First-principles data

Task: estimate the rev-vdW-DF2 result for the TS for inward diffusion of F at Sc-terminated ScSi(010) (axes c < a < b, 1.7 F atoms/nm², between its most stable site on the surface and that up to 2.15 Å deep) (remark: the saddle leads to a state with a displaced host atom).
Answer: h_F above the clean-surface top atomic plane 0.09 angstrom, r(F–nearest Si) 1.99 angstrom, r(F–nearest Sc) 2.05 angstrom and q_Bader(F) -0.93 e

Task: estimate the rev-vdW-DF2 result for the barrier-top configuration for F diffusion into stepped Rh(211) (most weakly held atom of an adsorbed F layer, 5.6 atoms per nm² (4 per cell), remainder left on the surface, between the shallow (≤ 2.15 Å) and deeper (2.15–4.3 Å) minima, both lowest-energy sites) (remark: the saddle leads to a state with a displaced host atom).
Answer: h_F above the clean-surface top atomic plane -2.77 angstrom, r(F–nearest Rh) 2.04 angstrom, r(F···F) to the closest other F in the layer 4.55 angstrom and q_Bader(F) -0.65 e

Task: estimate the rev-vdW-DF2 result for the transition state for diffusion of F into the Si-terminated NiSi2(111) surface (the most weakly bound atom of an adsorbed layer of 9.8 F atoms/nm² (5 per cell), with the others left on the surface, between its most stable site on the surface and that up to 2.58 Å deep) (remark: the saddle leads to a state with another adatom moved).
Answer: h_F above the clean-surface top atomic plane -0.20 angstrom, r(F–nearest Si) 1.74 angstrom, r(F···F) to the closest other F in the layer 2.52 angstrom and q_Bader(F) -0.87 e